Calculated properties

At the r2SCAN meta-GGA level, Cd migration by the interstitial mechanism in TiN in Fm-3m shows a Bader charge of Cd (in the lowest state) of 0.88 e, a magnetic moment of Cd (in the lowest state) of 0 μB, a relaxation volume (in the lowest state) of 28.4 Å³, a shortest Cd-N distance (in the lowest state) of 2.06 Å and a shortest Cd-Ti distance (in the lowest state) of 2.32 Å.
According to r2SCAN meta-GGA, a V(Cd)-V(Te) pair in CdTe (charge 0, atom: Cd with 3 Te at 2.76 to 2.78 Å, 3.5 Å from the defect) has a Bader charge of Cd (ground state) of 0.57 e and a change in the Bader charge of Cd (from the perfect crystal) of -0.03 e.
At the r2SCAN meta-GGA level, Cd diffusing interstitially in CTi in #225 shows a Bader charge of Cd (in the lowest state) of -0.07 e, a magnetic moment of Cd (in the lowest state) of 0 μB, a relaxation volume (in the lowest state) of 22.6 Å³, a shortest Cd-C distance (in the lowest state) of 2.33 Å and a shortest Cd-Ti distance (in the lowest state) of 2.41 Å.
According to r2SCAN meta-GGA, Cd diffusing interstitially in NZr in #225 has a Bader charge of Cd (in the lowest state) of -0.80 e, a magnetic moment of Cd (in the lowest state) of 0 μB, a relaxation volume (in the lowest state) of 28.8 Å³, a shortest Cd-N distance (in the lowest state) of 2.05 Å and a shortest Cd-Zr distance (in the lowest state) of 2.49 Å.